DFT results

1. YBiSe2F2 in Pm: DFT-LDA (remark: doubtful: it includes the strain energy of another functional's geometry) energy of mixing ΔE_mix (reference states: BiSeF and YSeF, both in space group P3m1) -3.345 meV/atom